According to HSE06 on r2SCAN geometries, an O atom (bonded to 1 In, 1 Ga and 1 Zn; 2.81 Å from the defect) at an O vacancy (charge 0; the missing O was bonded to 1 In, 1 Ga and 2 Zn; nearest metals Zn at 1.8 Å, Ga at 2.1 Å, In at 2.5 Å, Zn at 2.6 Å and Zn at 2.9 Å) in amorphous In-Ga-Zn oxide (In:Ga:Zn = 1:1:2) (remark: such values missed their lab check; a learned potential made the glass) has a quadrupole coupling C_Q of ¹⁷O of 4.42 MHz.
At the r2SCAN+rVV10 level, the etch step HF(g) → F (on 1 Ti) + H (on 1 Si) (HF breaking its H-F bond) on bare C54-TiSi2(001) (1.57 nm² cell) (remark: the surface is metastable, as it has a lower form) shows a zero-point correction to the activation barrier (from the adsorbed state) of -0.10 eV, a zero-point correction to the transition-state energy (relative to the separated reactants) of -0.08 eV, a zero-point correction to the adsorption energy before reaction of 0.02 eV and a zero-point correction to the reaction energy (from the separated reactants to the product) of -0.01 eV.
According to optB88-vdW//rev-vdW-DF2, the NH₃ + O → NH₂ + OH reaction with all species adsorbed on Ni(111) (remark: not checked against measurements) has a reaction energy (each species adsorbed separately) of 0.25 eV.
According to scalar-relativistic CCSD(T), the isolated neutral Co–Cu diatomic system (lowest electronic state found, spin-unrestricted) (remark: unlike r2SCAN's) has a net number of unpaired spins (0.5 Å apart) of 0.00, a net number of unpaired spins (1.1 Å apart) of 2 and a net number of unpaired spins (1.3 Å apart) of 0.00.
At the PBEsol ΔSCF on r2SCAN+rVV10 geometries level, an N atom (bonded to O, and to Ti of the surface) of intact adsorbed NO on bare TiN(100) (coverage 0.86 per nm²) (remark: its lab check passed, but had no case like this) shows a core-level N 1s binding energy (from the Fermi level, calibrated to one measured line) of 397.30 eV and a core-level N 1s binding-energy shift (relative to the substrate's own line) of -0.13 eV.
At the rev-vdW-DF2 level, SiBrN(CH₃)₂_ads → SiN(CH₃)₂_ads + Br_ads on silicon-terminated Mo₃Si(110) (remark: not checked against measurements) shows a reaction energy (each species adsorbed separately) of 0.14 eV.
According to r2SCAN+rVV10, MoF₆ adsorbed on amorphous Al₂O₃ with 7.2 F per nm² (coverage 0.90 per nm², intact) (remark: one small patch, and a learned potential made the glass; the surface is metastable, as it has a lower form; at best metastable, as a reacted form is lower in r2SCAN+rVV10) has a net Bader charge on the adsorbate of -0.02 e and a vacuum level shift on adsorption of -0.89 eV.
At the r2SCAN on r2SCAN+rVV10 geometries level, an unsupported (010) nanosheet comprising 8 cationic layers of orthorhombic Pca21-HfO₂ (polar axis c, with 2 H2O taken up on each face per 26 Å² cell) (remark: the same calculation in r2SCAN+rVV10 missed its lab check) shows a surface energy (mean of both faces, relative to the crystal and free H2O at 0 K) of -0.18 J/m² and an energy change from the bare film (per H2O taken up, negative if favorable) of -1.860 eV.